At the rVV10 level, trigonal SnSiTe$_{3}$ (space group P-31m) shows a DOS near E$_{F}$ (about ±0.4 eV) of 0.393 states/eV per atom.

At the DFT (LDA) level, rhombohedral Cu$_{2}$TeI$_{6}$ (space group R-3) shows a directionally averaged hole effective mass (harmonic mean) of 0.477 mₑ, a shear modulus (VRH average) of 8.66 GPa, a Hill Young's modulus E$_{H}$ of 22.58 GPa, an elastic stiffness c11 of 44.06 GPa and an elastic stiffness c12 of 18.62 GPa.

According to DFT (r2SCAN), rhombohedral Ga$_{5}$P$_{3}$Sb$_{2}$ (space group R3m) has an average volume per atom of 23.5 Å^3/atom.

At the hybrid DFT (HSE06) level, monoclinic LaScInN$_{3}$ (space group P2/m) shows an average volume per atom of 14.2 Å^3/atom.

According to DFT (r2SCAN), monoclinic InSbTe$_{3}$ (space group P2$_{1}$/m) has a calculated density of 5.903 g/cm^3, an average nearest-neighbor distance of 2.932 Å, a length of lattice vector a of 7.605 Å, a unit-cell parameter b of 4.230 Å, a cell length c of 10.97 Å and an interaxial angle β in the conventional cell of 99.24 degrees.

At the DFT (r2SCAN) level, triclinic AlIn$_{3}$N$_{2}$PAs (space group P1) (-3% strain along the [001] axis, no transverse cell relaxation) shows an E$_{strain}$ of 9.595 meV/atom and a σ (uniaxial, tension positive) of -5.471 GPa.

According to DFT-PBEsol, cubic ScAuZnIn (space group F-43m) has an elastic stiffness c44 of 54.95 GPa, an unscreened plasma energy averaged over polarisation directions of 5.503 eV, a bulk resistivity × MFP, directional mean of 13.65 10⁻¹⁶ Ω m² and a polycrystalline Poisson's ratio ν (Hill average) of 0.370.

According to PBE0, trigonal Sn$_{3}$S$_{2}$Se$_{4}$ (space group P-3m1) has a theoretical band-gap energy of 2.09 eV.

According to PET-OMat-S (machine-learned potential), orthorhombic Ta$_{2}$MoWN$_{4}$ (space group Amm2) has an average volume per atom of 10.6 Å^3/atom.

At the M06-SX level, MgTe (space group Fm-3m) shows a theoretical band-gap energy of 1.29 eV. As measured, MgTe (phase not stated) has a band gap of 3.49 eV.

At the hybrid DFT (HSE06) level, cubic CoMn (space group Pm-3m) (remark: doubtful) shows an enthalpy of formation of -0.03 eV/atom.

At the PET-MAD-S 1.6 (machine-learned potential) level, rhombohedral LuZrPSe (space group R3m) shows an enthalpy of formation of -1.68 eV/atom.